Computed values

* wurtzite GaN (space group P63mc), Cd on Ga's site next to interstitial Li, charge +1, spin 1/2, about Cs symmetry, nucleus: Cd with 4 N at 2.10 to 2.21 Å and 1 Li at 2.40 Å, part of the defect, 2.19 Å from the atom with the most spin: HSE (remark: the isotropic part lacks core polarization) isotropic ¹¹¹Cd hyperfine coupling a 413 MHz, axial ¹¹¹Cd hyperfine coupling b (A∥ = a + 2b) -48.7 MHz
* zinc-blende InP, C substitutional on P neighboring a Cd substitutional on In, charge -1, spin 1/2, about C3v symmetry, nucleus: Cd with 3 P at 2.56 Å and 1 C at 2.67 Å, part of the defect, 2.67 Å from the atom with the most spin: HSE (remark: the isotropic part lacks core polarization) isotropic ¹¹¹Cd hyperfine coupling a 145 MHz, axial ¹¹¹Cd hyperfine coupling b (A∥ = a + 2b) -36.1 MHz